Computed values

r²SCAN run on a-InGaZnO₄, 11 O atoms (those within 4 Å of the defect) at an O vacancy (charge 0; the missing O was bonded to 2 In and 2 Ga; nearest metals In at 1.6 Å, Ga at 2.0 Å, Ga at 2.4 Å, In at 2.6 Å and Zn at 2.9 Å) (remark: not checked against measurements; a learned potential made the glass) finished: mean initial-state O 1s binding-energy shift (relative to the same atoms without the defect) = 0.13 eV